Calculated properties

tetragonal AgCu<sub>2</sub>F<sub>7</sub>Rb<sub>2</sub> (space group #139) was studied in r2SCAN+U, where its formation energy equals -2.14 eV/atom.
tetragonal Hf<sub>4</sub>Ir<sub>3</sub>Mo (space group #139) was studied in DFT (r2SCAN), where its interband ε2 (3 eV) equals 18 and its interband ε2 (5 eV) equals 12.
tetragonal Ir<sub>2</sub>LaSc<sub>2</sub> (space group #139) was studied in DFT (r2SCAN), where its interband ε2 (3 eV) equals 16 and its interband ε2 (5 eV) equals 9.3.
monoclinic Cl<sub>7</sub>K<sub>3</sub>Sb (space group #8) was studied in r2SCAN+rVV10, where its volume equals 29.9 Å³/atom.
Within DFT (r2SCAN), cubic BiNpO<sub>6</sub>Rb<sub>2</sub> (space group #225) is found to have a mean Bader basin volume (Rb) of 22.9 Å³, a mean Bader basin volume (Bi) of 17.3 Å³, a mean Bader basin volume (Np) of 13.1 Å³ and a mean Bader basin volume (O) of 15.0 Å³.
Within hybrid DFT (HSE06), rhombohedral NiO<sub>24</sub>P<sub>6</sub>Sb<sub>3</sub> (space group #146) is found to have a calculated least direct gap of 2.50 eV and a calculated band gap with spin-orbit coupling of 2.48 eV.
Within r2SCAN+U, monoclinic Cr<sub>2</sub>Eu<sub>2</sub>O<sub>7</sub> (space group #12) is found to have a nearest neighbours (Cr–O) of 1.73 Å and a nearest neighbours (Eu–O) of 2.35 Å.
rhombohedral IrMgO<sub>6</sub>Zn<sub>2</sub> (space group #146) was studied in DFT (r2SCAN), where its formation energy equals -1.51 eV/atom.
monoclinic Cs<sub>2</sub>O<sub>4</sub>PaRb (space group #10) was studied in hybrid DFT (HSE06), where its calculated least direct gap equals 3.51 eV, its calculated band gap with spin-orbit coupling equals 3.37 eV and its calculated least direct gap with spin-orbit coupling equals 3.37 eV.
Within r2SCAN+rVV10, triclinic C<sub>16</sub>H<sub>10</sub>CdN<sub>6</sub>S<sub>2</sub> (space group #2) is found to have a shear modulus of 10.7 GPa, a Young's modulus of 27.4 GPa, a Poisson ratio of 0.28, a density of 2.00 g/cm³, a hydrostatic bulk modulus of 15.7 GPa and a universal anisotropy index of 5.3.
Within DFT (r2SCAN), cubic LaMgPt<sub>4</sub> (space group #216) is found to have an electrons per atom (filled shells, La 5d) of 2.5, a band centre from the Fermi level (filled shells, La 5d) of -3.13 eV, an electrons per atom (filled shells, La 4f) of 0.2, a band centre from the Fermi level (filled shells, La 4f) of -2.33 eV, an electrons per atom (filled shells, Pt 5d) of 9.0 and a band centre from the Fermi level (filled shells, Pt 5d) of -3.30 eV.
Within r2SCAN+rVV10 shifted to the HSE06 gap, triclinic C<sub>28</sub>H<sub>28</sub>N<sub>2</sub>NiO<sub>2</sub>S<sub>4</sub> (space group #2) is found to have an onset of direct absorption at 1 per μm of 3.97 eV, a calculated onset above band gap of 0.91 eV, an onset of direct absorption at 10 per μm of 4.42 eV, a direct absorption at 589 nm of 0.00 per μm and an efficiency of an ideal solar cell 0.5 μm thick by direct absorption of 0.5 %.
tetragonal MoRu<sub>2</sub>V (space group #123) was studied in DFT (r2SCAN), where its permittivity at 633 nm (ε1) equals -1.2 and its permittivity at 633 nm (ε2) equals 41.
orthorhombic Ge<sub>2</sub>Sc<sub>5</sub>Se<sub>2</sub> (space group #64) was studied in DFT (r2SCAN), where its elastic constant (C44) equals 48.7 GPa, its elastic constant (C55) equals 46.5 GPa and its elastic constant (C66) equals 28.9 GPa.
Within DFT (r2SCAN), NdAgSn (space group P63mc) is found to have a plasma frequency of 1.61 eV, a rms Fermi velocity of 4.42 ×10⁵ m/s, a resistivity times mean free path of 99.8 ×10⁻¹⁶ Ω m², a lowest plasma frequency of 1.10 eV, a highest plasma frequency of 1.82 eV and a resistivity times mean free path along best axis of 83.5 ×10⁻¹⁶ Ω m².
Within DFT (r2SCAN), monoclinic HfN<sub>6</sub>Sc<sub>5</sub> (space group #12) is found to have a volume of 11.4 Å³/atom.
Within DFT (r2SCAN), orthorhombic Ca<sub>2</sub>Sr (space group #63) is found to have a plasma frequency of 1.41 eV, a rms Fermi velocity of 2.70 ×10⁵ m/s, a resistivity times mean free path of 81.0 ×10⁻¹⁶ Ω m², a lowest plasma frequency of 1.12 eV, a highest plasma frequency of 1.76 eV and a resistivity times mean free path along best axis of 56.2 ×10⁻¹⁶ Ω m².
monoclinic Fr<sub>4</sub>CmO<sub>4</sub> (space group #12) was studied in r2SCAN+rVV10, where its electron mass (at 18° from the normal to the ab plane) equals 4.9 m_e, its electron mass (along b) equals 9.8 m_e and its electron mass (at 18° from a) equals 28 m_e.
Ru4PtGa5 (space group P4/mmm) was studied in DFT (r2SCAN), where its permittivity at 633 nm (ε1) equals 3.0 and its permittivity at 633 nm (ε2) equals 9.0.
tetragonal In<sub>4</sub>Pt (space group #123) was studied in DFT (r2SCAN), where its unscreened plasma energy of free electrons equals 6.90 eV, its least unscreened plasma energy over polarisations equals 6.76 eV, its lowest plasmon equals 11.68 eV, its plasmonic quality −ε1/ε2 at 633 nm equals 0.48, its sunlight absorbed by an opaque piece equals 28 % and its daylight through a 10 nm film equals 22 %.
monoclinic F<sub>12</sub>Fe<sub>4</sub>Zn (space group #12) was studied in r2SCAN+U, where its elastic constant (C46) equals 0.3 GPa.
Within DFT (r2SCAN), hexagonal AuS<sub>2</sub>Ta (space group #187) is found to have a reflectance (450 nm) of 26 %, a reflectance (550 nm) of 42 %, a reflectance (633 nm) of 44 % and a reflectance (650 nm) of 44 %.
orthorhombic Ca<sub>3</sub>InIr (space group #69) was studied in DFT (r2SCAN), where its width of hyperbolic range equals 0.00 eV and its mean interband ε2 from 800 to 2500 nm equals 25.
Within DFT (r2SCAN), tetragonal MnNi<sub>2</sub>Pd (space group #123) is found to have a wavelength (dip in reflectance) of 700 nm and a reflectance (dip in reflectance) of 50 %.